{"formula": "Ni2Pd2Cu", "sg": "I4/mmm", "case": "(107) surface", "xc": "r2SCAN meta-GGA", "WF [eV]": 4.71}
{"formula": "(40-1) V4Rh surface", "sg": "C2/m", "xc": "r2SCAN meta-GGA", "WF [eV]": 4.76}